[r²SCAN] Sc3Pd4Ag (space group R-3m, No. 166), neutral vacancy on the Sc sublattice (V_Sc) (14-fold site), relative to the pure elements, supercell of 32 atoms (remark: doubtful): E_f = 2.64 eV
[r²SCAN] TaMoCo5Al (space group Amm2, No. 38), neutral H interstitial defect (H_i), relative to the pure elements, supercell of 32 atoms (remark: doubtful): E_f = -0.81 eV